Formula & Space group & Case & Method & Atomic volume [Å3/atom] \\
\hline
GaAl2N3 & P3m1 & P3m1 order with 17% unlike pairs & PET-OMat-S (machine-learned potential) & 11.0 \\